HSE06 on r2SCAN geometries predicts that an O atom (bonded to 2 Ga and 2 Zn at 1.84 to 2.48 Å) in Ga-Zn-O in the amorphous phase (Ga:Zn at. ratio 1:5) (melt-quench model no. 3, without defects) (remark: such values missed their lab check; a learned potential made the glass; the sign means little, as η is near 1) has an oxygen-17 quadrupolar coupling C_Q of 4.17 MHz. HSE06 on r2SCAN geometries gives an O atom (bonded to 2 Ga and 1 Zn; 2.62 Å from the defect) at interstitial H (charge +1; as a hydroxyl; nearest metals Ga at 2.3 Å, Ga at 2.4 Å, Ga at 2.6 Å, Zn at 2.6 Å and Ga at 3.1 Å) in Ga-Zn-O in the amorphous phase (Ga:Zn at. ratio 5:1) (remark: such values missed their lab check; a learned potential made the glass) an oxygen-17 quadrupolar coupling C_Q of 5.09 MHz. LAK on r2SCAN geometries gives an O atom (bonded to 2 In and 2 Zn; 3.79 Å from the defect) at interstitial H (charge -1; as a hydroxyl; nearest metals Ga at 2.5 Å, Zn at 2.6 Å, Zn at 2.6 Å, Zn at 2.9 Å and Ga at 2.9 Å) in amorphous In-Ga-Zn-O (In:Ga:Zn = 1:1:4) (remark: such values missed their lab check; a learned potential made the glass; it may ionize in a larger cell; metals trap two of the electrons, and in HSE06 such forms are almost never as stable as charge +1) an oxygen-17 quadrupolar coupling C_Q of -2.12 MHz. LAK on r2SCAN geometries predicts that an O atom (bonded to 2 In and 2 Zn; 3.14 Å from the defect) at an O vacancy with one H 2.5 Å away (charge -1; as H on metal; the missing O was bonded to 2 Ga and 1 Zn; the metals nearest to the vacant site are Ga at 1.4 Å, Zn at 1.6 Å, Ga at 2.9 Å, Ga at 3.4 Å and Zn at 3.4 Å) in amorphous In-Ga-Zn-O (In:Ga:Zn = 2:3:1) (remark: such values missed their lab check; a learned potential made the glass; metals trap two of the electrons, and in HSE06 such forms are almost never as stable as charge +1) has an oxygen-17 quadrupolar coupling C_Q of -2.15 MHz. HSE06 on r2SCAN geometries predicts that an O atom (bonded to 2 Ga and 1 Zn; 4.00 Å from the defect) at an O vacancy holding two H (charge 0; as two H on metals; the missing O was bonded to 1 Ga and 3 Zn; nearest metals Zn at 1.7 Å, Zn at 2.0 Å, Ga at 2.3 Å, Zn at 2.9 Å and Ga at 3.2 Å) in amorphous In-Ga-Zn oxide (In:Ga:Zn = 1:3:2) (remark: such values missed their lab check; a learned potential made the glass) has an oxygen-17 quadrupolar coupling C_Q of 6.09 MHz. HSE06 on r2SCAN geometries predicts that an O atom (bonded to 2 In and 2 Zn at 1.91 to 2.23 Å) (the lower in coupling of 2 such) in amorphous In-Ga-Zn-O (In:Ga:Zn = 5:1:3) (melt-quench model no. 5, without defects) (remark: such values missed their lab check; a learned potential made the glass) has an oxygen-17 quadrupolar coupling C_Q of -1.35 MHz. HSE06 on r2SCAN geometries gives an O atom (bonded to 3 In at 2.06 to 2.14 Å) in In-Ga-O in the amorphous phase (In:Ga at. ratio 3:1) (melt-quench model no. 7, without defects) (remark: such values missed their lab check; a learned potential made the glass) an oxygen-17 quadrupolar coupling C_Q of 4.67 MHz. HSE06 on r2SCAN geometries gives an O atom (bonded to 2 Ga and 1 Zn; 3.67 Å from the defect) at interstitial H (charge -1; as a hydroxyl; nearest metals Ga at 2.4 Å, Ga at 2.5 Å, Ga at 2.6 Å, Ga at 2.8 Å and Zn at 3.0 Å) in Ga-Zn-O in the amorphous phase (Ga:Zn at. ratio 2:1) (remark: such values missed their lab check; a learned potential made the glass; metals trap two of the electrons; includes a lasting rearrangement of the glass) an oxygen-17 quadrupolar coupling C_Q of 6.57 MHz. LAK on r2SCAN geometries predicts that an O atom (bonded to 4 Zn; to 3 Zn without the defect; 2.88 Å from the defect) at an O vacancy holding two H (charge 0; as two H on metals; the missing O was bonded to 3 In and 1 Zn; nearest metals In at 2.0 Å, In at 2.1 Å, Zn at 2.5 Å, In at 2.6 Å and Zn at 3.2 Å) in amorphous In-Ga-Zn-O (In:Ga:Zn = 2:1:3) (remark: such values missed their lab check; a learned potential made the glass) has an oxygen-17 quadrupolar coupling C_Q of 2.13 MHz. LAK on r2SCAN geometries gives an O atom (bonded to 1 In and 2 Zn; 3.69 Å from the defect) at an O vacancy (charge +2; the missing O was bonded to 4 Zn; nearest metals Zn at 2.4 Å, Zn at 2.8 Å, Zn at 3.0 Å, Zn at 3.1 Å and Ga at 3.6 Å) in amorphous In-Ga-Zn-O (In:Ga:Zn = 1:3:6) (remark: such values missed their lab check; a learned potential made the glass; includes a lasting rearrangement of the glass) an oxygen-17 quadrupolar coupling C_Q of 4.69 MHz. HSE06 on r2SCAN geometries gives an O atom (bonded to 3 Ga; 3.70 Å from the defect) at an O vacancy with one H 2.9 Å away (charge -1; as H on metal; the missing O was bonded to 4 Ga; the metals nearest to the vacant site are Ga at 1.4 Å, Ga at 1.5 Å, Ga at 2.4 Å, Ga at 3.5 Å and Ga at 3.8 Å) in In-Ga-O in the amorphous phase (In:Ga at. ratio 1:5) (remark: such values missed their lab check; a learned potential made the glass; metals trap two of the electrons, and in HSE06 such forms are almost never as stable as charge +1) an oxygen-17 quadrupolar coupling C_Q of 5.40 MHz. HSE06 on r2SCAN geometries predicts that an O atom (bonded to 3 In; 2.34 Å from the defect) at interstitial H (charge -1; as H on metal; nearest metals Ga at 1.7 Å, In at 2.1 Å, In at 2.1 Å, In at 2.9 Å and Ga at 3.2 Å) in amorphous In-Ga-Zn-O (In:Ga:Zn = 3:2:1) (remark: such values missed their lab check; a learned potential made the glass; usually not the lowest form at this charge) has an oxygen-17 quadrupolar coupling C_Q of 5.06 MHz. HSE06 on r2SCAN geometries gives an O atom (bonded to 3 In and 1 Ga; 2.89 Å from the defect) at interstitial H (charge +1; as a hydroxyl; nearest metals Ga at 2.6 Å, In at 2.7 Å, In at 2.8 Å, In at 2.8 Å and Ga at 3.1 Å) in In-Ga-O in the amorphous phase (In:Ga at. ratio 2:1) (remark: such values missed their lab check; a learned potential made the glass; the sign means little, as η is near 1) an oxygen-17 quadrupolar coupling C_Q of -2.46 MHz. HSE06 on r2SCAN geometries predicts that an O atom (bonded to 1 In and 3 Zn at 2.01 to 2.11 Å) in amorphous In-Zn oxide (In:Zn = 2:1) (defect-free, quenched sample 6) (remark: such values missed their lab check; a learned potential made the glass) has an oxygen-17 quadrupolar coupling C_Q of -3.26 MHz. HSE06 on r2SCAN geometries predicts that an O atom (bonded to 2 In and 2 Zn at 1.97 to 2.21 Å) in amorphous In-Zn oxide (In:Zn = 5:1) (defect-free, quenched sample 5) (remark: such values missed their lab check; a learned potential made the glass) has an oxygen-17 quadrupolar coupling C_Q of 1.82 MHz. HSE06 on r2SCAN geometries predicts that an O atom (bonded to 2 Ga and 1 Zn at 1.82 to 1.94 Å) in amorphous In-Ga-Zn-O (In:Ga:Zn = 1:4:1) (melt-quench model no. 7, without defects) (remark: such values missed their lab check; a learned potential made the glass) has an oxygen-17 quadrupolar coupling C_Q of 5.86 MHz.